DFT results

At the HISS level, an O vacancy with added NH near the interface of amorphous HfO2 on amorphous SiO2 (distance from interface 1 into the amorphous HfO2: 0.3 Å) (remark: one site in one model; a metastable level in HSE06; includes a wider rearrangement of the stack; the same calculation in HSE06 missed its lab check) shows a transition level above valence band of amorphous HfO2 (-1/-2) of 4.55 eV. At the RPBE//rev-vdW-DF2 level, H adatom on Ni/Si-terminated NiSi(111) with 2.6 PF3 per nm² preadsorbed (simulation cell of 1.16 nm² in the surface plane) (remark: the same calculation in rev-vdW-DF2 missed its lab check on clean surfaces) shows a formation energy (against H2(g)) of -0.65 eV and a change in adsorption energy from the clean surface (positive if weaker) of -0.12 eV.